formula; space group; system; method; remark; result
tetragonal VPt2Pd; P4/mmm; N(i)^{0} defect, 32 atoms per supercell; HSE06; -; "density of states within about 0.4 eV of the Fermi energy 0.455 states/eV per atom; DOS spin polarization near EF 23.31 %; net μ_spin per cell 13.74 μ_B; maximum site-projected spin moment 1.889 μ_B"
monoclinic Na5HF4; C2/m; -; SevenNet-0+D3(BJ) (machine-learned potential); -; mean atomic volume 12.4 Å³/atom
tetragonal IrGaAl4(010); I4_1/amd; thickness t = 6.3 Å; HSE06; doubtful: it includes the strain energy of another functional's geometry; γ_surf 1.43 J/m²
tetragonal SrRhZn(100); P4/nmm; thickness t = 6.7 Å; r2SCAN; -; "average distance from each atom to its closest neighbor 2.649 Å; distance between the top and bottom atomic planes of the slab 4.822 Å; shortest interatomic distance 2.442 Å"
tetragonal CaPt4Ge2; P4_2/mnm; Pt(Ge)^{0} defect, 28 atoms per supercell; r2SCAN; -; density of states within about 0.4 eV of the Fermi energy 0.411 states/eV per atom
orthorhombic NbWMo2Se8; Imm2; V(Se)^{0} defect (site 1 of 4), 24 atoms per supercell; GFN1-xTB (tight binding); doubtful: the cells may differ in a second way, such as a distortion that only some of them made, so their differences needn't come from the stated change; density of states within about 0.4 eV of the Fermi energy 0.247 states/eV per atom
trigonal AuCu5Sn6; P-3m1; -; optB88-vdW; -; density of states within about 0.4 eV of the Fermi energy 0.365 states/eV per atom
CaTaGe; P4/nmm; -; r2SCAN+SOC; doubtful: it includes the strain energy of another functional's geometry; heat of formation -0.48 eV/atom
monoclinic Ir3Zn7(100); C2/m; thickness t = 20.0 Å; r2SCAN; -; density of states within about 0.2 eV of the Fermi energy 0.309 states/eV per atom
tetragonal LaSc2Al3(110); P4/mmm; thickness t = 4.9 Å; HSE06; -; computed E_gap 0.00 eV
LiCNS; Pnma; (010) surface, 3.6 Å film; HSE06; -; ionization potential (IP) 7.25 eV
monoclinic Ge6STe5; Pm; V(Ge)^{0} defect (site 3 of 6), 24 atoms per supercell; r2SCAN; -; "average outward displacement of the defect's nearest neighbors 0.009 Å; max. displacement of host atoms 0.646 Å"
cubic Sr2RuH6; Fm-3m; -; PBEsol+DMFT; -; "largest long-lived d-shell local moment in the paramagnetic state 0.038 μ_B; largest instantaneous d-shell magnetic moment 1.187 μ_B"
RhPd4Zn5; P4/mmm; (101) surface, 8.9 Å film; HISS; -; density of states within about 0.2 eV of the Fermi energy 0.254 states/eV per atom
monoclinic In2GaAlSb4; Pm; V(Sb)^{0} defect (site 5 of 8), 32 atoms per supercell, pure elements as reference; LDA; doubtful: it includes the strain energy of another functional's geometry; formation energy 2.38 eV
triclinic Cs2SnPbSe6; P1; -; r2SCAN; -; mean Pb–neighbor distance (5 nearest neighbors) 2.750 Å